Simulation summary

Si$_{2}$ON$_{2}$ [Cmc2$_{1}$], Nb-for-Si substitution; r²SCAN; nearest-neighbor Nb-O distance (charge state +1) 1.86 Å; off-center displacement of Nb (charge state +1) 0.12 Å; nearest-neighbor Nb-O distance (charge state 0) 1.89 Å; off-center displacement of Nb (charge state 0) 0.23 Å; nearest-neighbor Nb-O distance (charge state -1) 1.94 Å; off-center displacement of Nb (charge state -1) 0.31 Å